* K3BiTe3 [P213]: r²SCAN+rVV10 K-projected mean phonon frequency 106 1/cm, Bi-projected mean phonon frequency 76 1/cm, Te-projected mean phonon frequency 78 1/cm
* tin(II) oxide carbodiimide [Pccn, no. 56]: r2SCAN meta-GGA Sn-projected mean phonon frequency 119 1/cm, C-projected mean phonon frequency 844 1/cm, O-projected mean phonon frequency 393 1/cm, N-projected mean phonon frequency 547 1/cm
* ZnCr5S8 [I-4m2, no. 119]: r2SCAN meta-GGA Zn-projected mean phonon frequency 147 1/cm, Cr-projected mean phonon frequency 225 1/cm, S-projected mean phonon frequency 272 1/cm
* Y3ScS6 [R-3, no. 148]: r2SCAN meta-GGA Y-projected mean phonon frequency 145 1/cm, Sc-projected mean phonon frequency 211 1/cm, S-projected mean phonon frequency 230 1/cm
* Pb2Ti4O9F2 [C2/m, no. 12]: r2SCAN meta-GGA Pb-projected mean phonon frequency 68 1/cm, Ti-projected mean phonon frequency 313 1/cm, O-projected mean phonon frequency 414 1/cm, F-projected mean phonon frequency 237 1/cm
* RbMgP [P4/nmm, no. 129]: r²SCAN+rVV10 Rb-projected mean phonon frequency 79 1/cm, Mg-projected mean phonon frequency 244 1/cm, P-projected mean phonon frequency 223 1/cm
* LiB13C2 [Imma]: r2SCAN meta-GGA Li-projected mean phonon frequency 233 1/cm, B-projected mean phonon frequency 728 1/cm, C-projected mean phonon frequency 807 1/cm
* β-GeSe2 [P21/c]: r²SCAN+rVV10 Ge-projected mean phonon frequency 203 1/cm, Se-projected mean phonon frequency 139 1/cm
* MnVF6 [P-1]: r²SCAN+U Mn-projected mean phonon frequency 200 1/cm, V-projected mean phonon frequency 364 1/cm, F-projected mean phonon frequency 280 1/cm
* CaCd2P2 [P-3m1, no. 164]: r2SCAN meta-GGA Ca-projected mean phonon frequency 155 1/cm, Cd-projected mean phonon frequency 97 1/cm, P-projected mean phonon frequency 242 1/cm
* FeON [I4/mmm, no. 139]: r2SCAN meta-GGA Fe-projected mean phonon frequency 211 1/cm, O-projected mean phonon frequency 373 1/cm, N-projected mean phonon frequency 584 1/cm
* Pb2UTeO8 [P21/c, no. 14]: r2SCAN meta-GGA Pb-projected mean phonon frequency 75 1/cm, U-projected mean phonon frequency 158 1/cm, Te-projected mean phonon frequency 249 1/cm, O-projected mean phonon frequency 398 1/cm
* LiInMo3O8 [P3m1, no. 156]: r²SCAN+U Li-projected mean phonon frequency 474 1/cm, In-projected mean phonon frequency 170 1/cm, Mo-projected mean phonon frequency 283 1/cm, O-projected mean phonon frequency 483 1/cm
* copper bismuth oxide [I4cm, no. 108]: r2SCAN meta-GGA Bi-projected mean phonon frequency 111 1/cm, Cu-projected mean phonon frequency 228 1/cm, O-projected mean phonon frequency 406 1/cm
* Ba2MnNbO6 [I4/mmm, no. 139]: r²SCAN+U Ba-projected mean phonon frequency 112 1/cm, Mn-projected mean phonon frequency 264 1/cm, Nb-projected mean phonon frequency 249 1/cm, O-projected mean phonon frequency 384 1/cm
* In2CrF5 [P-1, no. 2]: r²SCAN+U+rVV10 In-projected mean phonon frequency 72 1/cm, Cr-projected mean phonon frequency 331 1/cm, F-projected mean phonon frequency 270 1/cm